DFT results

When Ni4Ag in R-3m is calculated with HISS, the electronic density of states near the Fermi level (within about 0.2 eV) is 0.282 states/eV per atom, the spin polarization around the Fermi energy is -23.07 % and the max. atomic spin moment m_s is 1.135 μ_B.

When AgCuAl in P-6m2 is calculated with r²SCAN, the electronic density of states near the Fermi level (within about 0.2 eV) is 0.180 states/eV per atom and the mean Fermi speed is 12.44 10⁵ m/s.

When Sc3MgO in Pm-3m (lattice parameters set to Sc3ZnO values) is calculated with MS0, the electronic density of states near the Fermi level (within about 0.2 eV) is 0.466 states/eV per atom.

We ran DFT-LDA on PdAu2Zn in P4mm and found that its electronic density of states near the Fermi level (within about 0.2 eV) is 0.308 states/eV per atom and its mean Fermi speed is 9.100 10⁵ m/s.

When RuPtAgAl in F-43m is calculated with HSE, the electronic density of states near the Fermi level (within about 0.2 eV) is 0.625 states/eV per atom, the mean Fermi speed is 5.669 10⁵ m/s, the Hill-averaged shear modulus G_H is 62.42 GPa, the Young's modulus (Voigt–Reuss–Hill average) is 169.5 GPa, the stiffness matrix element C11 is 250.0 GPa and the stiffness matrix element C12 is 172.7 GPa.

When MgTiCuIn in P4mm is calculated with r²SCAN, the electronic density of states near the Fermi level (within about 0.2 eV) is 0.707 states/eV per atom, the mean Fermi speed is 2.990 10⁵ m/s, the Drude ħω_p (rms average over x, y and z) is 3.522 eV, the Drude ħω_p (ab-plane component) is 3.487 eV, the c-axis Drude plasma frequency is 3.591 eV and the ρ_0λ averaged over transport directions is 15.17 10⁻¹⁶ Ω m².

When GaSe in Fm-3m is calculated with GGA-PBEsol, the electronic density of states near the Fermi level (within about 0.2 eV) is 0.400 states/eV per atom and the mean Fermi speed is 10.18 10⁵ m/s.

When Heusler MnCo2Si (+1% (001) biaxial strain, out-of-plane dimension fixed) is calculated with r²SCAN, the electronic density of states near the Fermi level (within about 0.2 eV) is 0.288 states/eV per atom, the mean Fermi speed is 5.528 10⁵ m/s, the spin polarization around the Fermi energy is 97.77 %, the max. atomic spin moment m_s is 3.179 μ_B, the energy relative to the unstrained structure is 3.461 meV/atom and the mean in-plane normal stress in the tension-positive convention is 4.988 GPa. Measurements on unstrained MnCo2Si (Heusler, Fm-3m) find an ordered moment of 3.57 μB (for Mn).